DFT results

Crystal & Symmetry & Case & Method & Remark & Result \\
\hline
InB3P2As2 & Cm, no. 8 & - & PET-OMAD-S (machine-learned potential) & - & bulk modulus B0 112 GPa \\
Cu3AsS2Se2 & C2, no. 5 & - & r2SCAN & without LO-TO splitting & highest phonon wavenumber at q = 0 (without LO–TO splitting) 301 cm^-1 \\
AlSiP & P3m1 & -3% uniaxial strain along [0001] & evGW0@PBEsol & - & calculated band-gap energy 1.4 eV \\
Mn2InC2 & Cmmm, no. 65 & - & PET-OMat-S (machine-learned potential) & not the ground state; without LO-TO splitting & highest phonon wavenumber at q = 0 (without LO–TO splitting) 892 cm^-1 \\
In4NP2Bi & P3m1 & - & PET-MAD-S 1.6 (machine-learned potential) & - & elastic constant C44 12.36 GPa; Poisson's ratio (Voigt–Reuss–Hill average) 0.371; speed of sound (longitudinal, polycrystalline) 3.723 km/s; transverse wave speed cT in a polycrystalline solid 1.685 km/s; θD from the mean sound velocity 192.3 K \\
ordered In0.4Al0.6N & R-3m, no. 166 & +1% strain applied along the [11-20] axis & PBEsol & without LO-TO splitting & highest phonon wavenumber at q = 0 (without LO–TO splitting) 712 cm^-1 \\
L12 TaRh3 & Pm-3m, no. 221 & - & RPA@r2SCAN & - & formation energy -0.6 eV atom⁻¹ \\
La2NiGa & Amm2, no. 38 & - & PBEsol & without LO-TO splitting & highest phonon wavenumber at q = 0 (without LO–TO splitting) 226 cm^-1 \\
Ba2RuH6 & Fm-3m, no. 225 & - & r2SCAN & - & volume 14 Å^3/atom \\
PdCd2 & I4/mcm, no. 140 & - & PBEsol & - & bulk modulus B0 68 GPa \\
HfRu2Si & Fm-3m & - & PBEsol & without LO-TO splitting & highest phonon wavenumber at q = 0 (without LO–TO splitting) 249 cm^-1 \\
Sr2GeO4 & I4/mmm & - & LAK & doubtful: it includes the strain energy of another functional's geometry & formation energy -2.7 eV atom⁻¹ \\